First-principles data

WMnIr2 (I4/mmm); r2SCAN meta-GGA; wavelength of the dip in reflectivity: 740 nm; minimum reflectance of the dip: 54 %
S$_6$Sb$_2$Ta$_3$ (No. 193); r2SCAN meta-GGA; electronic DOS at the Fermi energy: 0.32 per eV per atom